crystal  symmetry  theory  result
EuPdCd  Pnma  r²SCAN+U  average spin moment per Eu atom including induced moments 7.16 μ_B
CrAsS  P2₁3  r2SCAN  average spin moment per Cr atom including induced moments 3 μ_B